crystal & symmetry & method & magnetic moment [μB/atom] \\
\hline
Sc2Co3In & P63/mmc & r²SCAN & 0.65 \\